We ran vdW-DF2 on a H-for-F substitution in LiF (1 in 27) and found that its substitution energy is 5.57 eV.

We ran DFT (PBEsol) on a Cd-for-In substitution (next to 1 P and 3 Sb) in ordered InP<sub>0.5</sub>Sb<sub>0.5</sub> (R3m, rhombohedral) (1 in 14) and found that its substitution energy is 0.40 eV.

When a Sn-for-Si substitution (next to 4 Pt, 3 Ti and 2 Zr) in ordered Zr<sub>0.5</sub>Ti<sub>0.5</sub>PtSi (Pmn2<sub>1</sub>, orthorhombic) (1 in 8) is calculated with DFT (PBEsol), the substitution energy is 1.76 eV.

When an I-for-S substitution in 1T-HfS<sub>2</sub> (P-3m1, trigonal) (under -3% of biaxial strain in the (0001) plane, 1 in 18) is calculated with PBE+D3(BJ), the substitution energy is 0.89 eV.

When an In-for-Mg substitution (7-fold site) in anti-La2O3-type Mg<sub>3</sub>Sb<sub>2</sub> (1 in 27) is calculated with PBEsol+D3(BJ)-ATM (remark: doubtful), the substitution energy is 0.97 eV.

We ran r2SCAN meta-GGA on a Pb-for-Ag substitution (next to 6 Br) in ordered AgBr<sub>0.75</sub>Cl<sub>0.25</sub> (Pm-3m, cubic) (1 in 16) (remark: doubtful: it includes the strain energy of another functional's geometry) and found that its substitution energy is 0.74 eV.

When an In-for-Sn substitution in ordered Sn<sub>0.5</sub>Si<sub>0.5</sub>O<sub>2</sub> (Cmmm, orthorhombic) (1 in 4) is calculated with vdW-DF-cx (remark: doubtful: it includes the strain energy of another functional's geometry), the substitution energy is 1.58 eV.

When a Pt-for-Ni substitution (next to 4 Ni and 8 Ru) in Ru<sub>3</sub>CoNi<sub>4</sub> (P2/m, monoclinic) (1 in 16) is calculated with SevenNet-l3i5 (machine-learned potential), the substitution energy is 0.28 eV.